Compound; System; Functional; Remark; Result
amorphous indium gallium zinc oxide with an atomic ratio of In:Ga:Zn = 1:3:6; "In atom (bonded to 6 O; 3.37 Å from the defect) at interstitial H (charge +1; as a hydroxyl; nearest metals Ga at 2.4 Å, Ga at 2.5 Å, Zn at 2.8 Å, In at 3.4 Å and Zn at 3.5 Å)"; LAK on r²SCAN geometries; "such values missed their lab check, which had only other elements; a learned potential made the glass"; quadrupole coupling C_Q of ¹¹⁵In 103 MHz
amorphous In-Zn-O with In:Zn = 2:1; In atom (bonded to 6 O at 2.13 to 2.38 Å), no defects, quench #5; HSE06 on r²SCAN geometries; "such values missed their lab check, which had only other elements; a learned potential made the glass"; quadrupole coupling C_Q of ¹¹⁵In 131 MHz
amorphous In-Zn-O with In:Zn = 5:1; In atom (bonded to 6 O at 2.13 to 2.30 Å), no defects, quench #5; HSE06 on r²SCAN geometries; "such values missed their lab check, which had only other elements; a learned potential made the glass"; quadrupole coupling C_Q of ¹¹⁵In 152 MHz
amorphous In-Ga-Zn oxide (In:Ga:Zn = 10:1:1); "In atom (bonded to 5 O and 1 H; to 6 O without the defect; 2.16 Å from the defect) at an O vacancy holding one H (charge +1; as H on metal; the missing O was bonded to 2 In and 1 Ga; nearest metals In at 1.8 Å, In at 2.2 Å, Ga at 2.8 Å, In at 3.2 Å and In at 3.6 Å)"; DFT-r2SCAN; "such values missed their lab check, which had only other elements; a learned potential made the glass"; "quadrupole coupling C_Q of ¹¹⁵In 229 MHz; field-gradient asymmetry η 0.76"
amorphous indium gallium zinc oxide with an atomic ratio of In:Ga:Zn = 2:3:1; In atom (bonded to 4 O at 2.04 to 2.17 Å), no defects, quench #3; HSE06 on r²SCAN geometries; "such values missed their lab check, which had only other elements; a learned potential made the glass"; quadrupole coupling C_Q of ¹¹⁵In -381 MHz
amorphous In-Ga-O with In:Ga = 3:1; In atom (bonded to 6 O at 2.09 to 2.36 Å), no defects, quench #8; DFT-r2SCAN; "such values missed their lab check, which had only other elements; a learned potential made the glass"; "quadrupole coupling C_Q of ¹¹⁵In -212 MHz; field-gradient asymmetry η 0.66"
amorphous indium gallium zinc oxide with an atomic ratio of In:Ga:Zn = 1:3:2; "In atom (neighbours O at 2.09, 2.09, 2.14, 2.18 and 2.21 Å; nearest metal Ga at 3.25 Å; 2.48 Å from the defect) at interstitial H (charge +1; as a hydroxyl; nearest metals Zn at 2.4 Å, In at 2.5 Å, Zn at 2.6 Å, Ga at 2.8 Å and Zn at 3.5 Å)"; DFT-r2SCAN; "such values missed their lab check, which had only other elements; a learned potential made the glass"; "quadrupole coupling C_Q of ¹¹⁵In 227 MHz; field-gradient asymmetry η 0.08"
amorphous In-Ga-Zn oxide (In:Ga:Zn = 3:1:1); In atom (bonded to 6 O at 2.09 to 2.54 Å), defect-free, quenched sample 8; DFT-r2SCAN; "such values missed their lab check, which had only other elements; a learned potential made the glass; the sign means little, as η is near 1"; "quadrupole coupling C_Q of ¹¹⁵In 185 MHz; field-gradient asymmetry η 0.97"
amorphous In-Ga oxide (In:Ga = 1:2); "In atom (neighbours O at 2.12, 2.12, 2.15, 2.20, 2.23 and 2.38 Å; nearest metal Ga at 3.07 Å; 2.59 Å from the defect) at interstitial H (charge +1; as a hydroxyl; nearest metals Ga at 2.4 Å, Ga at 2.5 Å, In at 2.6 Å, Ga at 2.9 Å and In at 3.3 Å)"; LAK on r²SCAN geometries; "such values missed their lab check, which had only other elements; a learned potential made the glass; includes a lasting rearrangement of the glass"; "quadrupole coupling C_Q of ¹¹⁵In 178 MHz; field-gradient asymmetry η 0.70"
amorphous In-Zn oxide (In:Zn = 1:3); "In atom (bonded to 5 O; 3.45 Å from the defect) at two interstitial H from a split H2 (charge 0; as one H on metal and a hydroxyl; the metals nearest to either H are Zn at 1.6 Å, Zn at 1.7 Å, Zn at 2.5 Å, Zn at 2.5 Å and In at 2.7 Å)"; DFT-r2SCAN; "such values missed their lab check, which had only other elements; a learned potential made the glass; includes a lasting rearrangement of the glass"; "quadrupole coupling C_Q of ¹¹⁵In 146 MHz; field-gradient asymmetry η 0.89"
amorphous indium gallium zinc oxide with an atomic ratio of In:Ga:Zn = 2:1:3; In atom (bonded to 6 O at 2.09 to 2.39 Å), no defects, quench #5; HSE06 on r²SCAN geometries; "such values missed their lab check, which had only other elements; a learned potential made the glass"; quadrupole coupling C_Q of ¹¹⁵In -193 MHz
amorphous In-Zn-O with In:Zn = 1:1; "In atom (bonded to 6 O; 3.92 Å from the defect) at interstitial H (charge -1; as H on metal; nearest metals In at 1.9 Å, In at 2.0 Å, In at 2.6 Å, In at 3.2 Å and In at 3.5 Å)"; DFT-r2SCAN; "such values missed their lab check, which had only other elements; a learned potential made the glass; usually not the lowest form at this charge; the sign means little, as η is near 1"; "quadrupole coupling C_Q of ¹¹⁵In -80 MHz; field-gradient asymmetry η 0.91"
amorphous In-Ga-Zn oxide (In:Ga:Zn = 4:1:1); "In atom (bonded to 6 O; 3.66 Å from the defect) at an O vacancy holding one H (charge -1; as H on metal; the missing O was bonded to 4 In; nearest metals In at 1.6 Å, In at 2.0 Å, In at 2.3 Å, In at 2.7 Å and In at 3.8 Å)"; HSE06 on r²SCAN geometries; "such values missed their lab check, which had only other elements; a learned potential made the glass; it may ionize in a larger cell; metals trap two of the electrons, and in HSE06 such forms are almost never as stable as charge +1"; quadrupole coupling C_Q of ¹¹⁵In 155 MHz
amorphous In-Ga oxide (In:Ga = 1:1); "In atom (with a share of the trapped electrons; neighbours O at 2.06, 2.11 and 2.24 Å; nearest metal In at 2.79 Å; 4.55 Å from the defect) at interstitial H (charge -1; as a hydroxyl; nearest metals Ga at 2.3 Å, Ga at 2.6 Å, In at 2.6 Å, Ga at 2.7 Å and In at 2.7 Å)"; DFT-r2SCAN; "such values missed their lab check, which had only other elements; a learned potential made the glass; metals trap two of the electrons, and in HSE06 such forms are almost never as stable as charge +1; includes a lasting rearrangement of the glass"; "quadrupole coupling C_Q of ¹¹⁵In 410 MHz; field-gradient asymmetry η 0.32"
amorphous In-Zn oxide (In:Zn = 1:5); "In atom (bonded to 6 O; to 5 O without the defect; 3.50 Å from the defect) at interstitial H (charge -1; as a hydroxyl; nearest metals Zn at 2.4 Å, Zn at 2.6 Å, Zn at 2.7 Å, Zn at 2.9 Å and Zn at 3.0 Å)"; HSE06 on r²SCAN geometries; "such values missed their lab check, which had only other elements; a learned potential made the glass; it may ionize in a larger cell; metals trap two of the electrons, and in HSE06 such forms are almost never as stable as charge +1; the sign means little, as η is near 1"; quadrupole coupling C_Q of ¹¹⁵In 206 MHz
InGaZnO4 (amorphous, low density, 4.75 g/cm³); "In atom (bonded to 4 O; 3.55 Å from the defect) at an O vacancy (charge +2; the missing O was bonded to 1 In, 1 Ga and 2 Zn; nearest metals Zn at 1.9 Å, Ga at 2.2 Å, In at 2.6 Å, Zn at 2.7 Å and Zn at 3.0 Å)"; DFT-r2SCAN; "such values missed their lab check, which had only other elements; a learned potential made the glass; includes a lasting rearrangement of the glass"; "quadrupole coupling C_Q of ¹¹⁵In -361 MHz; field-gradient asymmetry η 0.58"